DFT results

- TbAuGe [P6<sub>3</sub>mc, No. 186]: r²SCAN per-atom electron population of the occupied Ge(4p) states 3.2, occupied Ge 4p band center relative to the Fermi level -3.60 eV
- LaCuGa3 [I4mm]: r²SCAN per-atom electron population of the occupied Ga(4s) states 1.1, occupied Ga 4s band center relative to the Fermi level -6.39 eV, per-atom electron population of the occupied Ga(4p) states 2.1, occupied Ga 4p band center relative to the Fermi level -3.07 eV
- MgAl<sub>4</sub>VO<sub>8</sub> [R3m, No. 160]: r2SCAN+U per-atom electron population of the occupied Al(3p) states 0.7, aluminum 3p band centre (filled states only, valence band top at zero) -7.37 eV, per-atom electron population of the occupied V(3d) states 3.6, vanadium 3d band centre (filled states only, valence band top at zero) -1.03 eV, per-atom electron population of the occupied O(2p) states 5.2, oxygen 2p band centre (filled states only, valence band top at zero) -6.15 eV
- La<sub>4</sub>InGe<sub>3</sub> [Pmm2, No. 25]: r²SCAN per-atom electron population of the occupied In(5p) states 2.0, occupied In 5p band center relative to the Fermi level -1.73 eV, per-atom electron population of the occupied Ge(4s) states 1.4, occupied Ge 4s band center relative to the Fermi level -8.31 eV, per-atom electron population of the occupied Ge(4p) states 2.8, occupied Ge 4p band center relative to the Fermi level -2.25 eV